Calculated properties

| formula | case | functional | remark | result |
|---|---|---|---|---|
| substitutional silver impurity on a host site 2.2 Å below the stepped (211) face of iridium | - | rev-vdW-DF2 | - | height of Ag above the clean surface's top atoms -2.30 Å; displacement of Ag from the lattice site 0.05 Å; distance from Ag to the nearest Ir 2.69 Å; Bader charge of Ag 0.17 e; largest displacement of a host atom 0.06 Å |
| amorphous indium-zinc oxide (1:2 In:Zn) | O atom (neighbours Zn at 1.92 Å (which has 4 O), In at 2.20 Å (6 O), In at 2.28 Å (6 O), In at 2.31 Å (6 O); H at 2.24 Å; 2.24 Å from the defect) at interstitial H (charge 0; as H on metal; nearest metals Zn at 1.7 Å, Zn at 1.8 Å, In at 2.3 Å, In at 2.7 Å and Zn at 3.5 Å) | LAK on r2SCAN geometries | a learned potential made the glass; this form is never the stable one in HSE06 | isotropic ¹⁷O hyperfine coupling -48.3 MHz; principal ¹⁷O hyperfine value (smallest in size) -26.3 MHz; principal ¹⁷O hyperfine value (middle in size) -26.6 MHz; principal ¹⁷O hyperfine value (largest in size) -92.1 MHz |